Simulation summary

L10 MnPd (#123), Bi_Mn center, 1 in 16 | DFT-PBEsol | substitution energy: 0.3 eV
BaSi₂ (#212), Na_Si center, 1 in 16 | DFT-PBEsol (remark: doubtful) | substitution energy: 1.2 eV
Ga4Al3As7 (Imm2), S substituting for As (site 4 of 7), 1 in 14 | r2SCAN+D3(BJ) | substitution energy: 0.6 eV
MnFe9CoPt (P4mm), Ag substituting for Fe (site 2 of 6), 1 in 18 | DFT (LDA) (remark: doubtful: it includes the strain energy of another functional's geometry) | substitution energy: 1.9 eV
CdNa₂STe (#156), Hg_Cd center, 1 in 9 | DFT (r2SCAN) | substitution energy: 0.8 eV
AgCa₂Sn₄Zn₃ (#21), Bi_Sn center (site 3 of 3), 1 in 12 | DFT-PBEsol | substitution energy: 0.3 eV
As₃GeTe₄Y₈ (#166), S_Te center (site 1 of 2), 1 in 8 | DFT (LDA) (remark: doubtful: it includes the strain energy of another functional's geometry) | substitution energy: -1.0 eV
bixbyite In₂O₃ (#206), Rh_In center (site 1 of 2), 1 in 16 | DFT-PBEsol | substitution energy: 2.3 eV
L12 NbRu₃ (#221), Ag_Ru center, 1 in 24 | DFT (r2SCAN) | substitution energy: 0.9 eV
Hf₃Te₂ (#139), Re_Hf center (10-fold site), 1 in 15 | r2SCAN+rVV10 | substitution energy: 0.6 eV
AlB2-type B₂Y, Nb_Y center, 1 in 18 | DFT-PBEsol | substitution energy: -0.7 eV
LaMg₂Pt₂ (#139), Au_Pt center, 1 in 10 | r2SCAN+rVV10 | substitution energy: 0.6 eV
AuCa₂Ge₂ (#12), Ti_Ca center (11-fold site), 1 in 12 | BEEF-vdW (remark: doubtful: it includes the strain energy of another functional's geometry) | substitution energy: 1.8 eV
AlBCu₂S₄ (#82), Sn_Al center, 1 in 4 | N12 | substitution energy: 2.8 eV
Nb₁₅Rh (#221), Ta_Nb center (site 4 of 4), 1 in 30 | hybrid DFT (HSE06) (remark: doubtful: it includes the strain energy of another functional's geometry) | substitution energy: 0.0 eV
Be₂HgTe₆Zn₃ (#8), Bi_Te center (site 6 of 6), 1 in 18 | PET-MAD-S 1.6+D3(BJ) (machine-learned potential) | substitution energy: 2.1 eV
L12 Ni₃Si, Sb_Si center, 1 in 8 | DFT (r2SCAN) | substitution energy: 1.7 eV
α-CdP₂, Li_Cd center, 1 in 8 | DFT (LDA) (remark: doubtful: it includes the strain energy of another functional's geometry) | substitution energy: 0.1 eV
Nb₃Si₂ (#127), Cr_Nb center (6-fold site), 1 in 18 | hybrid DFT (HSE06) (remark: doubtful: it includes the strain energy of another functional's geometry) | substitution energy: 1.7 eV
Ba4OBr6 (P63mc), Sr substituting for Ba (10-fold site), 1 in 16 | PET-OMat-S (machine-learned potential) | substitution energy: 0.2 eV
AlGa₂InP₄ (#156), Tl_In center, 1 in 4 | hybrid DFT (HSE06) | substitution energy: 1.1 eV
Al₈Co₄Cu₃Ir (#25), Pd_Cu center (next to 8 Al, 5 Cu and 1 Ir), 1 in 6 | DFT (r2SCAN) (remark: doubtful) | substitution energy: -1.3 eV
IrAgCu6 (P4/mmm), Mg substituting for Ag, 1 in 4 | DFT (LDA) (remark: doubtful: it includes the strain energy of another functional's geometry) | substitution energy: -0.6 eV
Ag₂Au₃Sn₂ (#12), In_Ag center, 1 in 8 | PET-OMAD-S (machine-learned potential) | substitution energy: 0.0 eV
triclinic CaO₅Si₂, In_Si center (site 5 of 5), 1 in 8 | DFT (r2SCAN) | substitution energy: 7.0 eV
AgInTe2 (Pna21), Cd substituting for In, 1 in 8 | DFT (LDA) (remark: doubtful: it includes the strain energy of another functional's geometry) | substitution energy: 0.4 eV
CrS₃Sb (#62), Br_S center (next to 2 Cr and 1 Sb), 1 in 24 | DFT (LDA) (remark: doubtful: it includes the strain energy of another functional's geometry) | substitution energy: 0.3 eV
LuO₄V (#15), Ir_V center, 1 in 4 | hybrid DFT (HSE06) (remark: doubtful: it includes the strain energy of another functional's geometry) | substitution energy: 8.4 eV
ZnIn2 (Fm-3m), Tl substituting for In, 1 in 16 | DFT-PBEsol | substitution energy: 0.2 eV
tetragonal CuO₂Sr, Zn_Cu center, 1 in 8 | PET-OMAD-S (machine-learned potential) | substitution energy: -1.0 eV
GaNTi₂ (#194), Sn_Ti center, 1 in 16 | hybrid DFT (HSE06) | substitution energy: 4.9 eV
B₄CoFe₇ (#38), Cu_Fe center (site 2 of 5), 1 in 21 | BEEF-vdW (remark: doubtful: it includes the strain energy of another functional's geometry) | substitution energy: 1.0 eV